{"compound": "monoclinic Ti₂ZrHf₃N₆", "space_group": "P2/m, #10", "system": "neutral carbon interstitial defect (Cᵢ), 24-atom simulation cell, with respect to the elemental phases", "method": "LDA", "remark": "doubtful: it includes the strain energy of another functional's geometry", "ΔE_f [eV]": 3.99}
{"compound": "monoclinic ordered AlP₀.₅Sb₀.₅", "space_group": "Cm, #8", "method": "PBEsol", "a-axis lattice constant [Å]": 7.110, "b-axis length [Å]": 4.105, "lattice parameter c [Å]": 7.152, "crystal density [g cm⁻³]": 3.485, "mean nearest-neighbour distance [Å]": 2.449, "average distance between P and its 4 nearest neighbours [Å]": 2.441}
{"compound": "L12 NiFe₃", "space_group": "Pm3̄m, #221", "system": "(111) face, t_film = 8.0 Å", "method": "WC", "net spin moment [μB/atom]": 2.10}
{"compound": "triclinic In₃AlP₂O₁₀", "space_group": "P1, #1", "method": "PBE", "remark": "doubtful: it includes the strain energy of another functional's geometry", "ΔE_f [eV atom⁻¹]": -1.92}
{"compound": "Co2Ni3Cu2", "space_group": "R3m", "system": "(11-20) surface, 3.7 Å film", "method": "PBE", "net spin moment [μB/atom]": 0.85}
{"compound": "orthorhombic FeSb₂", "space_group": "Pnnm, #58", "system": "(001) face, t_film = 4.7 Å", "method": "PBEsol", "remark": "doubtful", "mean nearest-neighbour distance [Å]": 2.325, "film thickness t from the outermost nuclear positions [Å]": 2.999, "closest atom–atom distance [Å]": 1.945}
{"compound": "monoclinic BiSbTe₃", "space_group": "P2/m, #10", "method": "PET-OMat-S+D3(BJ) (machine-learned potential)", "lowest q = 0 optical phonon frequency ν_opt (minus sign if imaginary) [cm⁻¹]": 37.30}
{"compound": "monoclinic V₄Ta", "space_group": "C2/m, #12", "method": "PET-OMAD-S (machine-learned potential)", "cell volume per atom [Å³/atom]": 13.9}
{"compound": "alpha-MoHg₂O₄", "system": "sheet, 2L", "method": "rev-vdW-DF2", "m_h* (harmonic average over directions) [m_0]": 0.911}
{"compound": "cubic TiSnBa₂O₆", "space_group": "Fm3̄m, #225", "method": "PBE", "electron effective mass m* [m_0]": 0.47}
{"compound": "orthorhombic SnAu₄KGe", "space_group": "Ima2, #46", "method": "WC", "density of states within about 0.4 eV of the Fermi energy [states/eV per atom]": 0.324}
{"compound": "monoclinic HfO₂", "system": "(001) face, t_film = 5.2 Å", "method": "PBE", "surface energy [J/m2]": 1.24}
{"compound": "cubic ZnRhIrGe", "space_group": "F4̄3m, #216", "method": "PET-OMat-S (machine-learned potential)", "lowest q = 0 optical phonon frequency ν_opt (minus sign if imaginary) [cm⁻¹]": 137.3}
{"compound": "orthorhombic Nb₃Ti₂CN₄", "space_group": "Immm, #71", "system": "(010) face, t_film = 4.3 Å", "method": "PBE", "remark": "doubtful: it includes the strain energy of another functional's geometry", "surface energy [J/m2]": 1.29}
{"compound": "monoclinic WNbGe₂Si₂", "space_group": "Cm, #8", "system": "(010) face, t_film = 9.8 Å", "method": "PBE", "remark": "doubtful: it includes the strain energy of another functional's geometry", "surface energy [J/m2]": 2.18}
{"compound": "cubic HfP", "space_group": "Fm3̄m, #225", "method": "r2SCAN", "density of states within about 0.2 eV of the Fermi energy [states/eV per atom]": 0.403, "Fermi velocity averaged over the Fermi surface [10⁵ m/s]": 9.134}
{"compound": "trigonal RuWSi", "space_group": "P31m, #157", "method": "r2SCAN", "remark": "doubtful: the average over energy may be far from the value at the Fermi level itself, and can even change the other way", "density of states within about 0.4 eV of the Fermi energy [states/eV per atom]": 0.798}
{"compound": "Al", "space_group": "Fm-3m", "method": "optB88-vdW", "remark": "doubtful", "density of states within about 0.4 eV of the Fermi energy [states/eV per atom]": 0.369}
{"compound": "BaSrSi4", "space_group": "I-4m2", "method": "PBEsol", "density of states within about 0.4 eV of the Fermi energy [states/eV per atom]": 0.307}
{"compound": "trigonal Co₃Ti₃Ge₂Si", "space_group": "P3, #143", "system": "substitutional aluminum on the germanium site (AlGe) (next to 6 Co and 3 Ti), 1 out of 6", "method": "rSCAN", "remark": "doubtful: it includes the strain energy of another functional's geometry", "substitutional energy [eV]": 0.34}
{"compound": "Zn2SeTe", "space_group": "P3m1", "system": "(11-20) surface, 4.1 Å film", "method": "PBEsol+U", "conduction band minimum below the vacuum level [eV]": 3.08}
{"compound": "CrNaSe₂", "system": "(11-20) film, ca. 8 Å thick, in the ordered crystal's own setting, outermost Na sites occupied by Hg", "method": "PBE", "conduction band minimum below the vacuum level [eV]": 4.94}
{"compound": "clausthalite (PbSe)", "method": "rev-vdW-DF2", "a-axis lattice constant [Å]": 6.169, "experimental value": "a = 6.124 Å (298 K)"}
{"compound": "orthorhombic TiGeO₄", "space_group": "Cmmm, #65", "system": "(010) face, t_film = 12.9 Å", "method": "PBE", "ionization potential [eV]": 7.93}